Simulation summary

With the study of adsorption in HSE06+D4 (starting from r2SCAN's structures), we obtain for the (011̄2) PbZnF₆ surface in R3̄ a HSE06-D4 adsorption energy of CO of -0.45 eV.
Calculations on the (100) ordered PtI₁.₅Cl₀.₅ surface in P2₁/c with the study of adsorption in HSE06+D4 (starting from r2SCAN+rVV10's structures) yield a HSE06-D4 adsorption energy of CO of -0.26 eV.
Calculations on the (01-15) surface of PbMgF6 in R-3 with the study of adsorption in HSE06+D4 (starting from r2SCAN's structures) yield a HSE06-D4 adsorption energy of CO of -0.60 eV.